Computed values

formula  space group  case  theory  calculated band gap [eV]  experiment
ZrC  Fm-3m  on the lattice of TaC  GGA-PBEsol  0.0  -
NbNaSe2  P6_3/mmc  -  GW (G₀W₀@PBE)  0.8  -
calcium titanate  R-3  -  mBJ  4.7  CaTiO3 (perovskite, Pnma): band gap 3.5 eV (approximate)
A15 V3Sb  -  -  r²SCAN  0.0  band gap 0 eV (A15, a metal, no gap)
LiBPbO4  I-4  -  HSE06@PBE  2.9  -
zinc selenide  -  on the lattice of ZnS  HSE06@PBE  3.2  unstrained ZnSe (phase not stated): band gap 2.8 eV (77 K)
antifluorite sodium sulfide  Fm-3m  +2% biaxial strain in the (001) plane, other dimensions held  HSE06@PBE  3.3  -
rock-salt CsF  Fm-3m  -  HSE06@PBE  7.4  band gap 9.9 eV (rocksalt)